compound; symmetry; case; theory; energy of formation [eV/atom]; experiment
RuSn11Ba4O16; P1, no. 1; -; r²SCAN; -1.74; -
Zr3Rb2Te6; C2/m, no. 12; -; r2SCAN+rVV10; -1.17; -
Sn4CuPt2; R-3m, no. 166; -; r2SCAN+rVV10; -0.17; -
AuLa4Br5; C2/m, no. 12; -; r2SCAN+rVV10; -1.71; -
ScBa2O3F; Immm, no. 71; -; r²SCAN; -3.46; -
Sc24MnSe24S23; P1, no. 1; -; r²SCAN; -1.67; -
PbS2; P63mc, no. 186; -; vdW-DF-cx; -0.03; -
ScAg16Y15Se32; P1, no. 1; -; HSE06; -1.41; -
K2Se5; P212121, no. 19; -; r2SCAN+rVV10; -0.69; -
Ta2NiSe5; Cmcm; -; r2SCAN+rVV10; -0.83; -
Ta3Se4; P63/m; -; r2SCAN+rVV10; -0.84; -
YPdGa2; Cmcm; -; r²SCAN; -0.86; -
Ga2CaTe4; Cccm, no. 66; -; r2SCAN+rVV10; -0.80; -
IrSc3C4; C2/m, no. 12; -; r²SCAN; -0.63; -
Ag8Hg7WSb8Se16; P1; -; r2SCAN+rVV10; -0.04; -
In3Cd2Ac3; Cmcm, no. 63; -; r²SCAN; -0.56; -
ZnTbNaSe3; Cmcm, no. 63; -; r2SCAN+rVV10; -1.53; -
Co3Si; P63/mmc, no. 194; NM calculation; r²SCAN; -0.07; -
SnSO4; P-1, no. 2; -; r2SCAN+rVV10; -1.50; SnSO4 (Pnma): formation enthalpy = -887 kJ/mol (298.15 K)
CsAsSe2; P21/c, no. 14; -; r2SCAN+rVV10; -0.76; -
In2Hg2Te; R-3m, no. 166; -; r2SCAN+rVV10; -0.17; -
Mo3Al2N; P4132; -; r²SCAN; -0.32; -
LiTeBr4; P-1; -; r2SCAN+rVV10; -0.76; -
ZnCa4O5; I4, no. 79; -; r²SCAN; -2.85; -
Sr2Sc2(B2O5)(BO3)2; P-1; -; r²SCAN; -3.17; -
Mg16Hg16ZnSe16S16; P1; no spin; r2SCAN+rVV10; -0.85; -
Ni3Zr3N; Fd-3m, no. 227; -; r²SCAN; -0.83; -
Sn8S7C8N8SeF8; Cm, no. 8; -; HSE06+D3; -0.56; -
Sn3Ti2O10; Cmm2, no. 35; -; r2SCAN+rVV10; -2.49; -
TaPrO4; P21/c, no. 14; -; r2SCAN+rVV10; -3.53; -
In10SnS14; Pm; -; r²SCAN; -0.71; -
Rb2NiAs2; Cmcm; -; r²SCAN; -0.52; -